low-cristobalite SiO<sub>2</sub> (101) facet terminated by single silanols at 4.9/nm², C atom (in a molecule with no bond to the surface; bonded to 3 H and N; one of 2 alike) of intact adsorbed Me2NNH2, θ = 0.61 nm⁻²
functional: HSE06 ΔSCF on r2SCAN+rVV10 geometries
remark: not checked against measurements
core-level C 1s binding-energy shift (relative to C bonded to 3 H and N in gaseous Me2NNH2, a mean over 2 such atoms): 0.56 eV

nitrided SiO<sub>2</sub> on the (0001) and (000-1) faces of 4H-SiC, C atom (bonded to 1 H at 1.09 Å and 3 Si at 1.98 to 2.02 Å; 4.5 Å from the defect's centre; 0.5 Å into the amorphous SiO2 from the interface at the Si face (0001) of 4H-SiC) at an O vacancy with added 2 H (charge 0; 1.3 Å into the amorphous SiO2 from the interface at the Si face (0001) of 4H-SiC) in a stack
functional: HSE06 ΔSCF
remark: atoms' shifts narrowly missed their lab check; one small model of the interface
core-level C 1s binding-energy shift (relative to the same atom without the defect): 0.01 eV

unfunctionalized (0001) face of hexagonal La<sub>2</sub>O<sub>3</sub>, C atom (bonded to H and 2 C, and to La of the surface; one of 2 alike) of intact adsorbed aniline, θ = 0.83 nm⁻²
functional: PBEsol ΔSCF on r2SCAN+rVV10 geometries
remark: not checked against measurements; a little less sure, as it converged slowly
core-level C 1s binding-energy shift (relative to C bonded to H and 2 C in gaseous aniline, C-C 1.39 Å, the higher in binding energy of 2 such): -0.41 eV

bare GaAs(110), C atom (bonded to H and 2 C; one of 3 alike) of intact adsorbed pyridine, coverage 0.74 per nm²
functional: HSE06 ΔSCF on r2SCAN+rVV10 geometries
remark: not checked against measurements; less sure, as electrons probably drifted into a level that the hole pulls down
core-level C 1s binding-energy shift (relative to C bonded to H and 2 C in gaseous pyridine, a mean over 3 such atoms): -0.38 eV

clean Ru(0001) surface, C atom (in CH3; bonded to 3 H, and to 3 Ru of the surface; one of 3 alike) of the adsorbed product of the step AlMe2* → AlMe* + Me* (earlier: AlMe3 monomer dissociates at its bond to Me), θ = 0.99 nm⁻²
functional: RPBE ΔSCF on r2SCAN+rVV10 geometries
remark: not checked against measurements; one Me had left the Al atom beforehand, which the equation doesn't show; the product may have lower forms
core-level C 1s binding-energy shift (relative to C bonded to 3 H and Al in gaseous AlMe3, after adding the adsorbate-free surface's work function): -0.28 eV

(2×1)-reconstructed Ge(100) surface with each dimer atom capped by one H, C atom (in C8H24N4Ta; bonded to 3 H and N; one of 8 alike) of the adsorbed product of the step Ge-H* + Ta(NMe2)5 → Ge-Ta(NMe2)4* + HNMe2, θ = 0.78 nm⁻²
functional: PBEsol ΔSCF on r2SCAN+rVV10 geometries
remark: not checked against measurements; the product may have lower forms
core-level C 1s binding-energy shift (relative to C bonded to 3 H and N in gaseous Ta(NMe2)5): 0.19 eV

bare amorphous Al2O3, C atom (bonded to 3 H, and to Al of the surface) of intact adsorbed InMe3, coverage 0.90 per nm²
functional: PBEsol ΔSCF on r2SCAN+rVV10 geometries
remark: not checked against measurements; one small patch, and a learned potential made the glass; partly dissociated, with a bond stretched by over 18%; at best metastable, as a reacted form is lower
core-level C 1s binding-energy shift (relative to C bonded to 3 H and In in gaseous InMe3): -0.12 eV

hydroxylated wurtzite ZnO(10-10) with 3.0 terminal OH, 3.0 bridging OH and 3.0 H<sub>2</sub>O per nm², C atom (in C5HF6O2; bonded to H and 2 C) of reacted hexafluoroacetylacetone (enol) (split into C5HF6O2 (on Zn) and H (on O)), θ = 0.75 nm⁻²
functional: PBEsol ΔSCF on r2SCAN+rVV10 geometries
remark: not checked against measurements; other products may be lower
core-level C 1s binding-energy shift (relative to C bonded to H and 2 C in gaseous Hhfac): -2.29 eV